Task: estimate the r2SCAN+rVV10 result for the band of the skeletal bend at B bonded to two Cl and O (one mode per cell) at the reacting site after the step O-H* + BCl3 → O-BCl2* + HCl on low-cristobalite SiO2(101) (single-silanol coverage: 4.9 nm⁻²) (1.6 nm² cell) (remark: not checked against measurements; the product may have lower forms; less sure, as it couples to atoms that were held).
Answer: IR band intensity per simulation cell (electric field along the surface normal) 0.5 km/mol

Q: What does r2SCAN+rVV10 give for the band of the bend of OH bonded to Ga (the lower in wavenumber of 2 such; one mode per cell) at the reacting site after the step O-H* + AlMe3 → O-AlMe2* + CH4 on amorphous InGaZnO4 surface carrying 6.9 × 10¹⁴ OH/cm² (1.2 nm² cell) (remark: not checked against measurements; one small patch, and a learned potential made the glass; the product may have lower forms)?
A: The IR band intensity per simulation cell (electric field along the surface normal) is 22 km/mol.